Calculated properties

Formula & Space group & Theory & Remark & Formation energy from the elements [eV/atom] & observed \\
\hline
orthorhombic RbKMg$_{2}$BiSb & Imm2 & DFT-r2SCAN & - & -0.68 & - \\
BiNa$_6$K$_6$Sb$_3$ & Cm & DFT-PBEsol & - & -0.41 & - \\
Ga4Al4Te3SeS4 & P3m1 & PET-OMat-S+D3(BJ) (machine-learned potential) & - & -0.59 & - \\
ZnN$_6$ & C2 & PET-OMat-S (machine-learned potential) & - & 0.29 & ZnN6 (phase not stated): formation enthalpy = 52 kcal/mol (298.15 K) \\
Ag$_2$Au$_6$Mn & C2/m & DFT-r2SCAN & doubtful: it includes the strain energy of another functional's geometry & -0.14 & - \\
In$_3$AuSr$_2$ & Cm & DFT-HSE06 & doubtful: it includes the strain energy of another functional's geometry & -0.59 & - \\
BiAuSbF$_{12}$ & P1 & SCAN+rVV10 & doubtful: it includes the strain energy of another functional's geometry & -1.90 & - \\
PdV$_2$Ta$_3$ & Cmmm & DFT-HSE06 & doubtful: it includes the strain energy of another functional's geometry & -0.15 & - \\